crystal; symmetry; case; functional; remark; surface energy [J/m²]
CaPtGe; Imm2; (100) surface, 4.3 Å film; SCAN+rVV10; doubtful: it includes the strain energy of another functional's geometry; 1.17
Y3PTe2(10-10) slab; P-3m1, no. 164; film 3.6 angstroms in thickness; DFT-r2SCAN; -; 0.98
Ba-Mg-Au-Ag compound BaMgAuAg; R3m, no. 160; (11-20) slab, film 7.1 angstroms in thickness; DFT (LDA); doubtful: it includes the strain energy of another functional's geometry; 0.96
Sr-Rh-Ag compound Sr4RhAg; C2/c, no. 15; (001) slab, film 11.5 angstroms in thickness; DFT-r2SCAN; -; 0.53